Crystal	Space group	System	Theory	Pt magnetic moment at the saddle point [Bohr magnetons]	Relaxation volume at the saddle point [Å^3]	Minimum Pt-Si distance at the transition state [Å]	Minimum Pt-Ta distance at the transition state [Å]
tantalum disilicide	P6₂22	diffusion of interstitial Pt	r2SCAN meta-GGA	0.0	23.1	2.21	2.62